Formula  Symmetry  Case  Method  Remark  Surface energy per unit area [J m⁻²]
ThSnNSeI  Pmmn  (013)-oriented surface  r2SCAN  perhaps lowered by a distortion  0.44
Ag2ZnSiTe4  I-42m  (101)-oriented surface  r2SCAN  -  0.28
Ag2ZnGa  Pmm2  (102) surface  r2SCAN+rVV10  -  1.03
La3BiSe3  Pm-3m  (310)-oriented surface  r2SCAN+rVV10  -  0.59
Ta8MoGa2Sn  Cccm  (010)-oriented surface  PBEsol  -  2.13
ordered Mg0.5Hg0.5SnP2  I-4  (211)-oriented surface  r2SCAN+rVV10  -  0.80
SrLa2Si2S2  R-3m  (10-17)-oriented surface  r2SCAN  -  0.64
MgBeSiO4  Pnma  (100)-oriented surface  r2SCAN  -  0.12